DFT results

Compound, Space group, Case, Functional, Remark, Theoretical energy gap [eV]
ZrAuZn2, F-43m, -, DFT-HSE06, -, 0.00
scandium cobalt arsenide (Sc2CoAs), Amm2, "(110) facet, 7.8 Å film", DFT-r2SCAN, doubtful: the gap is so narrow that the bands may be crossed or inverted, 0.11
Zn2CdHgTeSe3, Cm, -, DFT-HSE06, -, 1.22
Ca-In compound Ca9In4, I4/m, "(101) facet, 9.8 Å film", DFT (LDA), -, 0.00
In3GaP2Sb2, R3m, "(11-20) facet, 10.8 Å film", DFT-r2SCAN, -, 1.06
Rh-Co-Ga compound Rh4CoGa5, P4/mmm, "(110) facet, 6.3 Å film", DFT-HSE06, -, 0.00
lanthanum titanium germanide (LaTiGe), P4/nmm, -, DFT-HSE06, -, 0.00
BaSrIrAl, Cm, -, DFT (LDA), -, 0.00
barium aluminum tin hydride (BaAlSnH), P3m1, "(11-20) facet, 11.4 Å film", r2SCAN+rVV10, -, 0.57
CaMgO2 (calcium magnesium oxide), -, "film with its surfaces parallel to the (010) planes, about 9 Å thick", DFT-HSE06, -, 4.27
Rh-Zn-Al compound RhZn2Al6, P-62m, "(10-10) facet, 6.1 Å film", DFT-HSE06, -, 0.00
magnesium cobalt germanide (MgCo4Ge6), I-42m, -, PBEsol+DMFT, -, 0.00